Pb3O2(OH)2 (P-421c): calculated and measured properties

Density: calculated: vdW-DF-cx 7.76 g/cm³; r2SCAN+rVV10 7.81 g/cm³ | expt.: 7.41 g/cm³; 7.592 g/cm³